HSE06 gives the point defect Hg_Al in α-aluminum oxide in R-3c (charge +2, spin 1/2, about C1 symmetry, nucleus: O with 3 Al at 1.89 to 2.02 Å and 1 Hg at 2.00 Å, 2.82 Å from the atom with the most spin) a local p-channel spin population (PAW-sphere projection) of 0.034 electrons.
RPBE on r2SCAN geometries predicts that K diffusion via vacancies in hexagonal niobium diboride in P6/mmm (occupying the Nb lattice site, associated with a missing Nb atom) (remark: not checked against measurements) has a binding energy of the solute–vacancy pair (positive values mean binding) of 0.02 eV.
r2SCAN ΔSCF predicts that Al on Zr's site next to Si on Zr's site in monoclinic ZrO2 in P21/c (charge -1, atom: Al with 6 O at 1.86 to 2.00 Å, part of the defect) (remark: such values missed their lab check, which had only other elements) has an Al 2p XPS chemical shift vs. Al on the Zr site (q = -1) of -0.20 eV, an initial-state Al 2p binding-energy shift with respect to the Al_Zr defect with charge -1 of -0.24 eV and a core-hole screening contribution to the Al 2p binding-energy shift with respect to substitutional Al_Zr with charge -1 of 0.04 eV.
rev-vdW-DF2 gives the band of the rock of CH2 bonded to two C (mixed with the twist of CH2 bonded to C and Ir; bend of CH bonded to two C and Ru; the higher in wavenumber of 2 such; one mode per cell) at the reacting site after the step Ru(EtCp)2 → C14H17Ru* + H* (Ru(EtCp)2 dissociates at a C-H bond of an ethyl's CH3) on Ir(111) with 0.25 ML of O in fcc hollows, (2×2) (1.0 nm² surface cell) (remark: not checked against measurements; the product may have lower forms) an IIR per cell (E ⊥ surface) of 1.3 km/mol.
optB88-vdW//rev-vdW-DF2 predicts that the reaction 4 Cu(s) + Cu(hfac)2(g) → 5 CuF2(s) + 8 C(s) + 2 CO2(g) + 2 HF(g) (hfac: hexafluoroacetylacetonate) (remark: this method missed its lab check, putting depositions too far uphill) has an electronic contribution to the reaction energy of -6.79 eV, a thermodynamic driving force as ΔG of reaction at 200 °C, each gas at 1 bar of -8.75 eV, a thermodynamic driving force as ΔG of reaction at 300 °C, each gas at 1 bar of -9.11 eV and a thermodynamic driving force as ΔG of reaction at 400 °C, each gas at 1 bar of -9.46 eV.
r2SCAN+rVV10 gives a rutile TiO2 supercell (8 formula units) containing 1 oxygen vacancy and 2 Al substituting for Ti (lowest arrangement found, (101) film strained 50% of the way to the lattice of MoO2, space group P1) (remark: not checked against measurements; the film keeps a shear from its dopants' order) an in-plane misfit strain from the basal lattice constant (tensile positive) of 3.47 % and an in-plane epitaxial strain applied through c (positive for tension) of -2.93 %.
all-electron r2SCAN ΔSCF on r2SCAN+rVV10 geometries predicts that an O atom (bonded to C; one of 4 alike) of gaseous tetrakis(isocyanato)silane (Si(NCO)4) (isolated molecule) has a ΔBE(O 1s) vs. gas-phase H2O (reference O bonded to 2 H) of 0.24 eV.
ωB97M-V/C-PCM//B3LYP-D4 gives the oxidation of the Ge-Si bond of GeH(SiH3)(OH)-SiH3, a molecular model of SiGe, by CH₃C(O)OOH with HF in aqueous solution (multi-step oxidation pathway, 3 extra explicit waters, 1 mol L⁻¹ pre-associated etchant) (remark: this method missed its lab check; the change with temperature is unreliable; ωB97M-V's barriers for Ge and SiGe are far above those from measured etch rates) a base-10 logarithm of the per-bond Eyring rate in s⁻¹ at 80 °C and a pre-associated etchant concentration of 1 mol L⁻¹ of -1.1.
r2SCAN+rVV10 gives La:Hf0.5Zr0.5O2 in the antipolar Pbca phase, 12.5 cation% La, with compensating V_O on 3.12% of O sites (in-plane lattice fixed to the polar phase's (111) plane at +2% biaxial strain, most stable orientation of this phase, one Hf14Zr14La4O62 special quasirandom structure) a unit-cell volume per cation site of 35.40 Å3 and a mean of the two in-plane normal stresses (positive in tension) of 5.8 GPa.
a mean-field microkinetic model on rev-vdW-DF2 (worse than guessing on published processes) predicts that tungsten thermal ALD on W(110), precursor WBr5, second reactant CH3CH2I, third reactant H2 (doses: 10 Pa for 2 s then 100 Pa for 10 s then 100 Pa for 10 s, with 5 s purges) (remark: this model missed its lab check; depends on steps whose barriers are unknown; no growth of W; that may be false, as this functional puts deposition too far uphill) has a net W atom uptake per ALD cycle at 100 °C of 0.00 atoms/nm².
LAK on r2SCAN geometries predicts that an O atom (bonded to 2 In, 1 Ga and 1 Zn; to 1 In, 1 Ga and 1 Zn without the defect; 3.09 Å from the defect) at an O vacancy (charge 0; the missing O was bonded to 2 In and 1 Ga; nearest metals Ga at 1.4 Å, In at 2.0 Å, In at 2.0 Å, Ga at 3.1 Å and Zn at 3.1 Å) in a-InGaZnO4 at a low density of 4.75 g/cm³ (remark: such values missed their lab check; a learned potential made the glass) has an electric quadrupole coupling constant C_Q of the O-17 nucleus of -2.93 MHz.
r²SCAN gives an In atom (bonded to 6 O; 2.68 Å from the defect) at interstitial H (charge -1; as a hydroxyl; nearest metals In at 2.6 Å, In at 2.6 Å, In at 2.7 Å, In at 2.7 Å and In at 3.1 Å) in In-Ga-O in the amorphous phase (In:Ga at. ratio 3:1) (remark: not checked against measurements; a learned potential made the glass; metals trap two of the electrons, and in HSE06 such forms are almost never as stable as charge +1; includes a lasting rearrangement of the glass; without the cell's charged background, about 0.2 eV higher per unit of positive charge; with the core hole its sign may differ) an initial-state In 1s core-level binding energy shift relative to the In average in the defect-free film of -0.14 eV and an initial-state In 1s core-level binding energy shift relative to the same atom in the defect-free structure of 0.05 eV.
PBEsol predicts that Be/Si co-doped rocksalt GaN with 12.5% Be and 12.5% Si on the cation sites (unstressed, disorder represented by a single Ga36Be6Si6N48 quasirandom cell) (remark: not checked against measurements) has a unit-cell dimension a of 4.169 Å.
binary-encounter-Bethe (BEB) theory on G0W0 levels//ωB97X-D3(BJ) gives gaseous AlCl(OH) (name: chloro(hydroxo)aluminium) (remark: not checked against measurements) a Maxwellian EII rate coefficient at kT_e = 2 eV of 2.8e-16 m³/s, a Maxwellian EII rate coefficient at kT_e = 3 eV of 2.1e-15 m³/s, a Maxwellian EII rate coefficient at kT_e = 5 eV of 1.3e-14 m³/s and a Maxwellian EII rate coefficient at kT_e = 10 eV of 6.3e-14 m³/s.
RPBE gives an ordered substitutional alloy with Sb occupying 1/16 of the Mo sites in molybdenum in Im-3m (Mo15Sb cell in Pm-3m, no net charge, uniaxial-stress tension in [100], other stress components zero) (remark: not checked against measurements; earlier instabilities weren't tested) an ideal tensile strength (first maximum of the true stress) of 20.4 GPa, an engineering strain corresponding to the ideal tensile strength of 12.5 % and an ideal tensile strength change (σ_alloy − σ_host)/σ_host of -25.4 %.
HSE06-D3(BJ)//r2SCAN+rVV10 predicts that the reaction Si-H* + Ga(NMe2)3 → Si-Ga(NMe2)2* + HNMe2 (ligand exchange on a hydrogen-ended surface) on H-terminated Si(100)-(2×1) with one H per dimer atom (cell area 1.18 nm²) (remark: its k-points omit Γ, so the gap may be too wide) has a theoretical thin-slab band gap including surface states before the reaction of 2.12 eV, a position of the slab's highest filled level on the vacuum scale prior to the reaction step of -5.51 eV, a slab ε_LUMO referenced to the vacuum level (before reaction) of -3.38 eV, a theoretical HOMO–LUMO gap of the thin slab at the TS (including surface states) of 2.06 eV, a theoretical thin-slab band gap with surface states for the product surface after any gaseous product has desorbed of 2.13 eV and a position of the slab's highest filled level on the vacuum scale following the reaction and release of any volatile product of -5.29 eV.
r2SCAN on r2SCAN+rVV10 geometries predicts that a surface O atom (bonded to 2 Hf, and to Ti of the adsorbate; 0.3 Å below the adsorbate-free surface's top heavy atom) beside intact adsorbed TiCl4 on clean m-HfO2(001) (coverage = 0.95/nm2) (remark: the surface is metastable, as it has a lower form; at best metastable, as a reacted form is lower) has a net Bader charge of the oxygen atom in the ground state of -1.15 e and an O Bader charge (core-hole state, incl. hole charge) of -0.74 e.
LDA on r2SCAN+rVV10 geometries gives an unsupported (001) nanosheet comprising 6 cationic layers of orthorhombic Pca21-ZrO2 (polar axis [001], 1×2 slab with 2 OH⁻ added to the positively poled face and 2 H⁺ to the negatively poled face, 1 Zr replaced by Mg and 1 O removed per 53 Å² cell, Mg in the outermost cation layer of the positively poled face) (remark: not checked against measurements; the doped film is only metastable; includes a lasting rearrangement of the host) a Mg dopant solution energy vs. rock-salt MgO taken in and monoclinic ZrO2 expelled of 0.601 eV per Mg.
r²SCAN gives La on Hf's site next to interstitial H in HfZrO4 in Pc (polar orthorhombic phase, Hf and Zr in alternate (001) planes, charge -2, C1 symmetry, local vibrational mode: the highest of 3) a harmonic vibrational frequency of 1474 cm^-1 and a harmonic frequency with the defect's H replaced by D of 1054 cm^-1.
HSE06 predicts that interstitial-type F defect near the boundary of non-crystalline Al2O3 on non-crystalline InGaZn4O7 (3.7 Å deep in the amorphous Al2O3 measured from interface #1, number of Al bonds 1 for charge +1 e and 2 for charge -1 e) (remark: one site in one model; this method missed its lab check) has an isotropic HFCC (17O) of the atom with the largest spin population, charge state 0 of -54.8 MHz.
PBEsol on HSE06 geometries gives a Ge dangling bond (backed by three Ge) (charge -1; 1.3 Å into the Ge from the interface; nearest its centre are Ge at 0.0 Å, Ge at 2.5 Å and Ge at 2.5 Å) in a stack of GeO2/Ge(001) interface (remark: atoms' shifts narrowly missed their lab check; one small model of the interface) an initial-state Ge 2p binding energy shift due to the defect, for a single atom 0.0 Å from the defect centre of -0.83 eV, a defect-induced ΔEB(Ge 2p) (initial state, one atom 2.5 Å from the defect center, lower of 2 distinct values there) of -0.59 eV, a mean defect-induced chemical shift of the germanium 2p binding energy (initial state, 2 atoms, higher-valued of 2 environments at 2.5 Å from the defect centre) of -0.42 eV, an initial-state O 1s binding energy shift due to the defect, for a single atom 3.1 Å from the defect centre of -0.21 eV, an initial-state O 1s binding energy shift due to the defect, for a single atom 3.4 Å from the defect centre of -0.49 eV and an initial-state O 1s binding energy shift due to the defect, for a single atom 3.6 Å from the defect centre of -0.48 eV.
r2SCAN+rVV10 gives CaTiO3 in the perovskite structure with 1 H_i and 1 Ti-site In per 8 f.u. (lowest-energy configuration found, zero stress, space group P1, pseudocubic axes with a ≤ b ≤ c) (remark: not checked against measurements; the cell is polar, so this may be a frozen ferroelectric's response; includes local shifts around the defects) a polarization P from ionic displacements and formal charges of 10.2 μC/cm².
PBEsol + Landauer transport gives the Mg-doped Σ3 (111)[1-10] coherent twin grain boundary of fcc Rh (sitting substitutionally on Rh positions, solute excess counted as 1.33 solute atoms per nm²) (remark: the same calculation in r2SCAN missed its lab check on pure metals' clean boundaries; may not be converged) an excess specific resistance relative to the clean boundary of 0.0784 fΩ m², an area-normalized resistance of 0.156 fΩ m², a mean probability of electron backscattering at the interface of 25.6 % and a Landauer conductance per unit cross-sectional area of 1.638 ×10¹⁵ S/m².
r2SCAN+rVV10 with HSE06 band edges predicts that vanadium substituting for Mo in 2H-molybdenum diselenide in P6_3/mmc (dopant-favourable growth limit, (Δμ_V, Δμ_Mo) = (-2.57, -2.25) eV with respect to the elements) (remark: the defect may not keep this charge in a larger cell; not checked against measurements) has an energy of formation for net charge +1 with the electron chemical potential at the VBM of 0.77 eV.